First-principles data

- Ge3Pt2Si3Sr2 [No. 5]: DFT-r2SCAN near-Fermi-level density of states (DOS, window half-width ≈ 0.4 eV) 0.295 states/eV per atom, maximum zone-centre phonon frequency ω_max of the modelled cell 385.6 cm-1, mixing enthalpy with respect to I4mm SrPtGe3 and I4mm SrPtSi3 4.469 meV/atom
- LiO3Ru [No. 47]: r2SCAN+rVV10 volume per atom 11.2 Å³/atom
- Hf2ZrS3Se3 [P3m1]: HSE06+D3 (remark: without LO-TO splitting) ω_max(Γ) 337 cm-1
- Pb2SSeSnTe [No. 38]: DFT-r2SCAN directionally averaged hole effective mass (harmonic mean) 0.330 m_e
- Fe4Si3Zr [No. 123]: DFT-PBEsol (remark: without LO-TO splitting) ω_max(Γ) 441 cm-1
- S5SeSn3 [No. 156], (0001) in-plane biaxial strain of +0.75%: HSE06+D3(BJ) volume per atom 22.4 Å³/atom
- ZnSnSSe [R-3m]: DFT-PBEsol calculated E_gap 0.00 eV
- RbLi2ScAs2 [P-3m1], on the lattice of RbLi2ScSb2: DFT-HSE06 calculated E_gap 1.33 eV
- Ca4S3Se [Pm-3m]: PET-OMAD-S (machine-learned potential) volume per atom 23.1 Å³/atom
- AuMg4 [No. 139]: HSEsol (remark: doubtful: it relaxed to a cell whose proportions differ from the given one's by over 8%) volume per atom 20.1 Å³/atom
- InAlS3 [R3m]: PET-OMat-S+D3(BJ) (machine-learned potential) volume per atom 21.6 Å³/atom
- Tl4O4ClFI2 [Fmm2]: r2SCAN+rVV10 E_form -0.89 eV atom⁻¹
- Ca2ZnO2Br2 [C2/m]: MACE-MPA-0 (machine-learned potential) (remark: without LO-TO splitting) ω_max(Γ) 650 cm-1
- AuCoP [F-43m]: rev-vdW-DF2 near-Fermi-level density of states (DOS, window half-width ≈ 0.2 eV) 0.648 states/eV per atom, Fermi-surface average of vF 4.235 10⁵ m/s, spin polarisation in the vicinity of the Fermi level -9.73 %, largest local magnetic moment (spin contribution) 1.082 μ_B
- AgPbSeF [P4/nmm]: DFT (LDA) (remark: doubtful: it includes the strain energy of another functional's geometry) E_form -1.05 eV atom⁻¹
- ordered FrCl0.25Br0.75 [No. 221]: DFT-HSE06 (remark: without LO-TO splitting) ω_max(Γ) 70 cm-1
- CN3TaZr3 [No. 99]: PET-OMat-S (machine-learned potential) lowest optical phonon frequency at Γ (imaginary shown as negative) 109.9 cm-1
- Nb4NiRu5Ti2 [No. 139]: DFT-PBEsol near-Fermi-level density of states (DOS, window half-width ≈ 0.4 eV) 0.827 states/eV per atom, Hill-averaged shear modulus GH 72.25 GPa, Hill Young's modulus EH 196.9 GPa, maximum zone-centre phonon frequency ω_max of the modelled cell 305.7 cm-1, νH 0.363, polycrystalline longitudinal sound velocity 5.897 km s⁻¹
- YNb2Ru3 [P4/mmm]: OFR2 E_form -0.30 eV atom⁻¹
- Au2NbW [No. 47]: DFT-PBEsol E_form 0.13 eV atom⁻¹
- GaIn2Rh2Ru [No. 139]: DFT-r2SCAN volume per atom 15.5 Å³/atom
- AsIn4P2Sb [No. 156], (0001) in-plane biaxial strain of -1%: GFN1-xTB (tight binding) volume per atom 28.3 Å³/atom
- ordered AlP0.25As0.75 [No. 25]: rSCAN (remark: doubtful: it includes the strain energy of another functional's geometry) E_form -0.67 eV atom⁻¹
- Bi2CaCdK2 [No. 115]: DFT-HSE06 volume per atom 36.8 Å³/atom